[GW (G0W0@PBE)] RbKCl2 in P4/mmm: computed min. direct gap = 7.670 eV
[DFT (r2SCAN)] SiSe2 in P6_222: E_f = -0.23 eV per atom; vs measured: SiSe2 (phase not stated): formation enthalpy = -0.6136 eV/atom (single crystal, 298.15 K, fluorine combustion calorimetry)
[DFT-PBEsol] RuWO5 in Amm2, +2.25% biaxial strain in the (010) plane: V/N = 13.2 Å^3/atom
[DFT-PBEsol] Hf2Zr5N7 in C2/m: V/N = 11.7 Å^3/atom